Computed values

crystal; symmetry; case; theory; remark; result
perovskite compound SrZrO3; -; coherent (110) layer, biaxial misfit strain um = +2%, single Pnma domain, pseudo-cubic axes ordered a ≤ b, strain-clamped response at 0 K; r2SCAN+rVV10 with PBEsol's Born charges and ε∞; not checked against measurements; "avg. static dielectric constant κ 41.2; static dielectric constant εs normal to the film plane 33.6; static dielectric tensor component εaa 35.5; static εr along b 35.5; static k value in the c direction 52.7"
ferroelectric lithium metaniobate; -; Ni_Li; r2SCAN with HSE06 band edges; this method missed its lab check on levels; "ZPL energy for electron capture by the +3 charge state 3.23 eV; reorganisation energy λ for electron capture by a centre of charge +3 1.01 eV; mean energy of the phonons coupled to electron capture by a center of charge +3 70 meV; lower bound on the electron–phonon coupling strength (Huang–Rhys S) for electron capture at defect charge +3 14.5; classical electron capture barrier ΔEb (initial charge +3) 1.21 eV; emission linewidth at room temperature for electron capture by the +3 charge state 0.67 eV"
a-HfO2 between platinum (111) contacts; -; "Hf atom (bonded to 4 O at 1.94 to 2.14 Å and 1 Pt at 2.63 Å; 2.3 Å into the amorphous HfO2 from the electrode's outer plane) in a stack"; PBEsol ΔSCF on r2SCAN geometries; "atoms' shifts narrowly missed their lab check; one small model of the interface; the stack has a lower, rebuilt form; the oxide's binding energies are probably too high"; Fermi-referenced Hf 4f binding energy of the solid minus the vacuum-referenced value for HfF4 gas -9.78 eV
otherwise hydrogen-terminated Si(001) 2x1 surface; -; reaction SiHCl3(g) → SiHCl2* + Cl* (dissociative adsorption) at neighbouring atoms of two dimers in one row (bare Si and bare Si), surface cell area 2.36 nm²; RPBE//r2SCAN+rVV10; not checked against measurements; "adsorption energy of the reactant before it reacts (negative values mean binding) 0.24 eV; energy change on going from the separated reactants to the product -1.81 eV"
quartz (silicon(IV) oxide); P3221; Fe_Si, charge -2, spin 2, about C2 symmetry, nucleus: Fe with 4 O at 1.95 Å, part of the defect and with the most spin; PBEsol on HSE06 geometries; "transition-metal guests' couplings missed their lab check; the orbital term is left out, and may be large"; "⁵⁷Fe Fermi contact coupling -16.9 MHz; ⁵⁷Fe dipolar hyperfine parameter A_dip (A∥ = A_iso + 2A_dip) 5.23 MHz"
HCl/β-Mo2N(001) adsorption system, bare surface; -; adsorbed without dissociation, 0.69/nm²; vdW-DF2; "the same calculation in r2SCAN+rVV10 missed its lab check; the surface is metastable, as it has a lower form; at best metastable, as a reacted form is lower in r2SCAN+rVV10"; adsorbate binding energy Eb (more negative = stronger binding) -0.31 eV
titanium trialuminide; I4/mmm; freestanding 1.07-nm-thick (001)-oriented thin film, D022 structure, 5 atomic layers, both faces Al-terminated; r2SCAN meta-GGA; -; "relaxed interlayer spacing d_1,2 (layers numbered from the top) 2.044 angstrom; relaxed interlayer spacing d_2,3 (layers numbered from the top) 2.110 angstrom; relaxed interlayer spacing d_3,4 (layers numbered from the top) 2.110 angstrom"
N(CH3)3 adsorbed on Al/Co-terminated CoAl(110); -; -; rev-vdW-DF2; -; "adsorption-induced change in zero-point energy 0.06 eV; net atoms-in-molecules (AIM) charge of the adsorbate -0.09 e; work function shift on adsorption at 1 adsorbate per 0.91 nm² -1.20 eV; highest unscaled harmonic adsorbate frequency ω_max 3017 cm-1"
non-crystalline InGaZnO4; -; "O atom (bonded to 1 In and 2 Ga; 2.62 Å from the defect) at an O vacancy holding one H (charge -1; as H on metal; the missing O was bonded to 1 In, 1 Ga and 2 Zn; nearest metals Ga at 2.0 Å, In at 2.1 Å, Zn at 2.3 Å, Zn at 2.4 Å and In at 3.6 Å)"; r2SCAN meta-GGA; "such values missed their lab check; a learned potential made the glass; it may ionize in a larger cell; metals trap two of the electrons, and in HSE06 such forms are almost never as stable as charge +1"; "¹⁷O quadrupole coupling C_Q (eQV_zz/h) 5.30 MHz; electric field gradient asymmetry parameter 0.23"
gas-phase reaction MoCpEt(CO)3 → MoCpEt(CO)2 + CO; -; -; a collision-limit estimate on PBE0-D3(BJ); not checked against measurements; "common logarithm of an upper bound on the high-pressure-limit rate constant in s⁻¹ at 200 °C 5.7; common logarithm of an upper bound on the high-pressure-limit rate constant in s⁻¹ at 300 °C 7.9; common logarithm of an upper bound on the high-pressure-limit rate constant in s⁻¹ at 400 °C 9.3"
bare tungsten(110); -; "MoOF4 adsorbed on a full inhibitor layer of bis(dimethylamino)dimethylsilane (bound by SiMe2(NMe2)2 → SiC4H12N* + C2H6N*; 1.3 per nm²), less one molecule per cell,, 1.48 nm² supercell, gas pressure 10 Pa"; transition-state theory on optB88-vdW//r2SCAN+rVV10; "not checked against measurements; with estimated vibrations"; log10 of the equilibrium fractional coverage by the intact molecule at 400 °C, ignoring reactions 0.0
gaseous CH3CHCHC(CH3)O; -; -; PBE0-D3(BJ); -; "total dipole moment 4.01 D; HOMO energy -7.18 eV; calculated ε_LUMO − ε_HOMO 5.74 eV; zero-point vibrational energy (ZPVE) 309.3 kJ/mol; molar entropy in the standard state at 298 K 345 J/(mol K)"
TiAl; P4/mmm; free-standing 0.6 nm diameter [110] nanowire, indices of the four-atom cell, 5 atoms per repeat, as Al3Ti2; r2SCAN meta-GGA; magnetic here, unlike the bulk, perhaps spuriously; "average bond length change upon relaxation from the ideal cut -2.0 %; maximum internuclear distance across the wire 4.8 angstrom"
added Rh atom in a-ZrB2; -; geometry-optimized from the largest cavities, site average; RPBE on r2SCAN geometries; "the same calculation in r2SCAN missed its lab check; a learned potential made the glass; other atoms move most in some hops; single hops understate the barrier to diffusion"; "migration barrier of the lowest-energy single hop, relative to its starting site 2.06 eV; solution energy at the transition state of the lowest-barrier hop (bulk Rh reference) 1.35 eV"
Al3Ru4B2; P4/mmm; r2SCAN-relaxed structure; PBEsol + Boltzmann transport with a constant mean free path; not checked against measurements; "transverse orbital magnetoresistance Δρ/ρ at Bλ = 100 T nm (averaged over three axes) 2.8 %; transverse orbital magnetoresistance Δρ/ρ at Bλ = 1000 T nm (averaged over three axes) 69 %; orbital magnetoresistance with field parallel to current (average of three axes, B times mean free path = 100 T nm) 0.48 %; orbital magnetoresistance with field parallel to current (average of three axes, B times mean free path = 1000 T nm) 6.0 %"
baddeleyite-type hafnium(IV) oxide; -; Co_Hf, total magnetic moment 4 μB for q = -1 and 3 μB for q = -2; HISS; -; "mass-weighted displacement ΔQ between charge states -1 and -2 2.01 amu^½ Å; maximum atomic displacement between charge states -1 and -2 0.17 angstrom"
magnesium aluminium oxide spinel; -; Mo_Al, chemical potentials referenced to the elemental phases; r2SCAN with HSE06 band edges; not checked against measurements; "ΔHf (EF = E_VBM + Eg/2) 4.79 eV; favoured charge state with the Fermi energy at the middle of the band gap 0.00 e"
V_O defect in amorphous In-Ga-Zn oxide, In/Ga/Zn = 1/4/1; -; realization no. 8 of the 174-atom cell; r2SCAN meta-GGA; "a learned potential made the glass; not checked against measurements"; "site-averaged energy over all O sites above the lowest-energy form found, q = +2, locally relaxed 1.61 eV; site-to-site standard deviation of the energy across all O sites, charge state +2, local relaxation only 0.83 eV"
SiF2 adsorbed on Si/Ti-terminated Ti5Si3(0001); -; -; rev-vdW-DF2; the program warned about an electronic state; "adsorption-induced change in zero-point energy 0.04 eV; net atoms-in-molecules (AIM) charge of the adsorbate -0.96 e; work function shift on adsorption at 1 adsorbate per 1.44 nm² 0.18 eV; highest unscaled harmonic adsorbate frequency ω_max 593 cm-1"
a-Si3N4 surface bearing 4.3 NH2 groups and 4.3 NH groups per nm²; -; "WF6 adsorbed on a full inhibitor layer of acetic acid (bound by AcOH + NH2* → C2H3O2* + NH3; 4.3 per nm²), 1.16 nm² surface unit cell"; r2SCAN+rVV10; "not checked against measurements; one patch of a glass that a learned potential made; the slab has a lower form"; molecular ΔE_ads (negative for binding) -0.50 eV
gaseous Sn(OH)(acac); -; name: (acetylacetonato)(hydroxo)tin; PBE0-D3(BJ)//ωB97X-D3(BJ); not checked against measurements; "ionization energy without geometry relaxation 8.77 eV; adiabatic ionization energy (AIE) 8.10 eV; vertical EA 0.24 eV; EA_adiab 0.63 eV; vertical detachment energy (VDE) of the anion 1.04 eV"
indiffusion of atomic hydrogen at the aluminum/nickel-terminated NiAl(110) surface; -; the most weakly bound atom of an adsorbed layer of 10.0 H atoms/nm² (7 per cell), with the others left on the surface, from its most stable site on the surface to that up to 2.15 Å deep, no tunneling; BEEF-vdW + harmonic transition-state theory on rescaled rev-vdW-DF2 geometries and vibrations; not checked against measurements; "base-10 logarithm of the rate constant in s⁻¹ at 200 °C 1.1; base-10 logarithm of the rate constant in s⁻¹ at 300 °C 3.2; base-10 logarithm of the rate constant in s⁻¹ at 400 °C 4.7"
YAG (Y3Al5O12); Ia-3d; N on O's site, with the pure elements as reservoirs; rev-vdW-DF2 with HSE06 band edges; not checked against measurements; "ΔHf (EF = E_VBM + Eg/2) 5.25 eV; favoured charge state with the Fermi energy at the middle of the band gap -1 e"
C11b tungsten silicide; -; r2SCAN-relaxed structure; PBEsol + Boltzmann transport with a constant mean free path; not checked against measurements; "transverse orbital magnetoresistance Δρ/ρ at Bλ = 100 T nm (averaged over three axes) 0.39 %; transverse orbital magnetoresistance Δρ/ρ at Bλ = 1000 T nm (averaged over three axes) 25 %; orbital magnetoresistance with field parallel to current (average of three axes, B times mean free path = 100 T nm) 0.012 %; orbital magnetoresistance with field parallel to current (average of three axes, B times mean free path = 1000 T nm) 0.54 %"
ScF4(H2O)2⁻ (aq); -; octahedral structure, 2S + 1 = 1; ωB97M-V/SMD//B3LYP-D4 with no outer waters; -; "smallest Wiberg bond order among the Sc–F bonds 0.53; largest Wiberg index of any bond between scandium and fluorine 0.59; Wiberg bond index (WBI) of the Sc–water bond 0.24"
amorphous Ga2O3; -; O atom (bonded to 3 Ga at 1.83 to 2.01 Å), defect-free, quenched sample 2; r2SCAN meta-GGA; "such values missed their lab check; a learned potential made the glass"; "¹⁷O quadrupole coupling C_Q (eQV_zz/h) 5.41 MHz; electric field gradient asymmetry parameter 0.87"
deprotonation of [Co(NH3)2(H2O)4]²⁺ in water to give [Co(NH3)2(OH)(H2O)3]⁺ and H⁺; -; -; r2SCAN-D4/SMD//B3LYP-D4 with 12 explicit outer waters; "the same calculation in ωB97M-V/SMD missed its lab check; the method's mean absolute error on like measurements is 2.6 log units"; pK_a at 25 °C 6.4
a-Al2O3-coated a-InGaZnO4; -; model's 5 O atoms bonded to two In and one Ga in the amorphous InGaZnO4 in a stack; PBEsol on HSE06 geometries; "atoms' shifts narrowly missed their lab check; one small model of the interface"; "average initial-state binding-energy shift ΔEB of the O 1s level from its mean in the interior of the amorphous InGaZnO4 -0.40 eV; minimum initial-state O 1s core-level shift relative to the mean line inside the amorphous InGaZnO4 -0.69 eV; maximum O 1s binding-energy shift in the initial-state approximation, referenced to the mean in the amorphous InGaZnO4 interior 0.11 eV"
titanium(III) nitride; Fm-3m; square-microfaceted, densely packed step (type A) on the (111) surface, terminated by N atoms,, vicinal (113), terrace width = 4.3 Å, step height = 1 layer, unreconstructed, minimum-energy edge termination (PBEsol, midpoint μ), CN_min = 3 (N), N deficit vs bulk + terraces = 0.33 atoms/period, site: N with CN = 5, r_cut = 2.53 Å; DFT (PBEsol); -; "outward relaxation perpendicular to the vicinal surface relative to the bulk-terminated position -0.03 angstrom; mean bond-length relaxation (d − d_bulk)/d_bulk -0.4 %"
Ca and Hf co-doped wurtzite Al0.75Sc0.25N (4.17% and 4.17% of cation sites, respectively); -; no applied stress, one SQS realization with cell contents Al32Sc12Hf2Ca2N48; DFT (PBEsol); -; "static dielectric constant in the c-plane, strain-clamped 10.04; ε33^S (static) 13.82"
a-Al2O3 (7.2 OH/nm²); -; "Mo(CO)6 adsorbed on a full inhibitor layer of bis(dimethylamino)dimethylsilane (bound by SiMe2(NMe2)2 + H* → SiC4H12N* + C2H7N; 1.8 per nm²), less one molecule per cell,, 1.11 nm² supercell, gas pressure 10 Pa"; transition-state theory on optB88-vdW//r2SCAN+rVV10; "not checked against measurements; one patch of a glass that a learned potential made; the slab has a lower form; with estimated vibrations"; log10 of the equilibrium fractional coverage by the intact molecule at 250 °C, ignoring reactions -4.4
interstitial N2 in an amorphous In–Ga–Zn oxide with atomic ratio In:Ga:Zn = 3:1:1; -; at the edge of a void, where it stays intact as N2 at net charge 0, one N attached to Zn at 2.47 Å and the other with no metal neighbor, electron chemical potential at the CBM, N2 gas reservoir; HISS; "a learned potential made the glass; not checked against measurements; without dispersion; one site in one model"; E^f (q = 0) 1.35 eV